First-principles data

TaPd2Cu (No. 139), (100) slab, 3.8 Å thin film
functional: r2SCAN+SOC
work function: 4.93 eV

MoRu6, (001) film, about 12 Å thick ({210} on the underlying cubic axes), with Fe for the outermost Ru
functional: r2SCAN
work function: 4.13 eV